DFT results

Compound, Space group, Case, Method, Remark, r2SCAN energy of H2 fragments coadsorbed on neighboring sites [eV]
Mg8Zr, "I4/mmm, tetragonal", (110) face, r²SCAN, "on (110), next to Mg", -0.17